Within r2SCAN, TiMoC2 [R-3m] (+2.4% uniaxial strain along [0001]) is found to have a cell volume per atom of 10.3 A^3/atom.
HfVO4 [Pmn21] was studied in MACE-MPA-0 (machine-learned potential), where its cell volume per atom equals 11.6 A^3/atom.